First-principles data

1. Bi₃SbS₈ (Cm): r²SCAN+D3(BJ) excess enthalpy over a mechanical mixture of C2/m BiS₂ and C2/m SbS₂ 3.197 meV per atom